DFT results

- amorphous HfO$_2$ surface with an OH density of 6.7 nm⁻², reaction O-H* + HfCl4 → O-HfCl3* + HCl at a full inhibitor layer of 1,2,4-triazole (bound by triazole + OH* → C2H2N3* + H2O; 4.2 per nm²), 10 Pa gas pressure, 1.19 nm² cell: transition-state theory on rev-vdW-DF2//r2SCAN+rVV10 (remark: not checked against measurements; from a constrained structure, not a true saddle; one patch of a glass that a learned potential made; with estimated vibrations) log10 of the rate constant from the adsorbed state in s⁻¹ at 250 °C -12.0